With PBEsol+DMFT, we obtain for Ni5Co [#189] (biaxial ε∥ = -2%, (0001) plane) a theoretical bandgap of 0.0 eV. Calculations on SnWS2Se2 [#160] (4.5 GPa) with HSE06+D3(BJ) (remark: doubtful) yield a theoretical bandgap of 0.2 eV. With vdW-DF2, we obtain for Sc2Sn2Te5 [#164] a theoretical bandgap of 0.4 eV. With SCAN0, we obtain for Al7GaP2As6 [#6] a theoretical bandgap of 3.0 eV.